## OH adsorbed on bare Si(111), with adatoms and rest atoms (2×2), coverage 0.65 per nm², intact
r2SCAN+rVV10 results
remark: the gap nearly closes, so it's sensitive to the cell and method
adsorbate-induced shift of the vacuum level: -0.06 eV
unsigned net spin moment of the adsorbate by Hirshfeld population analysis: 0.00 μB